According to HSE12s, NbRh in P4/mmm has a density of states within about 0.4 eV of the Fermi energy of 0.699 states/eV per atom.